Calculated properties

According to r2SCAN, Bi-2212 (BSCCO-2212) [I4/mmm, No. 139] has an enthalpy of formation of -1.8 eV per atom.